PBEsol predicts that Sb substituting for Ge (next to 2 C and 2 Ge) in Ge4SiC (space group I-4m2) (1 in 20) has a substitutional energy of 0.64 eV. PBEsol gives monoclinic Ti₃VMoC₅ (titanium vanadium molybdenum carbide) (space group Cm, #8) a bulk elastic modulus of 301 GPa. PBEsol gives Y2Al3 (space group Cmcm) a calculated band-gap energy of 0.00 eV. HSE06 gives orthorhombic W-Co-Rh compound WCoRh (space group Imm2, #44) a calculated band-gap energy of 0.00 eV.